First-principles data

- rhombohedral ZnInGaO₄ (space group #160), Li in an interstitial position, modeled as ordered, q = +1 defects at 1E20/cm³, no phonon scattering by electrons or holes: HSE06 (partly with r²SCAN force constants) + T-matrix and Boltzmann transport (remark: the same calculation in r2SCAN missed its lab check on dopants that give free carriers; the defect's scattering is probably a little low; the real, disordered material conducts heat much less well) mean phonon-defect scattering rate (0.5 THz) 0.011 ns⁻¹, mean phonon-defect scattering rate (1 THz) 0.18 ns⁻¹, mean phonon-defect scattering rate (1.5 THz) 1.0 ns⁻¹, mean phonon-defect scattering rate (2 THz) 3.5 ns⁻¹, mean phonon-defect scattering rate (3 THz) 43 ns⁻¹, mean phonon-defect scattering rate (4 THz) 60 ns⁻¹
- cubic CaF₂ (space group #225), Al dopant on a Ca site: r²SCAN with HSE06 band edges (remark: such peaks were too low in GaN; this method missed its lab check on levels) emission peak if radiative (hole capture at charge -1) 4.82 eV